[rev-vdW-DF2] NbMoS2Se2 in P-6m2, no. 187, substitutional vanadium impurity at the Mo site, on 1 of 4 sublattice sites: substitution energy E_sub = 0.16 eV
[PBEsol] wurtzite SiGe, substitutional Bi impurity at the Ge site (Bi_Ge), on 1 of 18 sublattice sites: substitution energy E_sub = 1.51 eV
[PBEsol] Ga2AlAs2Sb in P3m1, no. 156, substitutional Se impurity at the As site (Se_As) (next to 3 Al and 1 Ga), on 1 of 8 sublattice sites (remark: doubtful): substitution energy E_sub = 0.17 eV
[PBE+D3(BJ)] HfNbS4 in P-3m1, Ta substituting for Nb, 1 in 4: substitution energy E_sub = -0.07 eV
[LDA] WSSe in P-6m2, no. 187, substitutional Bi impurity at the Se site (Bi_Se), on 1 of 8 sublattice sites (remark: doubtful: it includes the strain energy of another functional's geometry): substitution energy E_sub = 2.56 eV
[optB88-vdW] TeSe5 in C2, no. 5, substitutional P impurity at the Te site (P_Te), 1 in every 6, with +1.5% equibiaxial strain parallel to (010) in the ordered crystal's frame (remark: doubtful: it includes the strain energy of another functional's geometry): substitution energy E_sub = 0.56 eV
[PBEsol] Ti3V2Si3 in P63/mcm, no. 193, substitutional W impurity at the vanadium site (W_V), on 1 of 8 sublattice sites: substitution energy E_sub = 0.60 eV
[r2SCAN+rVV10] bcc W, substitutional Mn dopant (Mn_W), on 1 of 32 sublattice sites (remark: doubtful: it includes the strain energy of another functional's geometry): substitution energy E_sub = 0.58 eV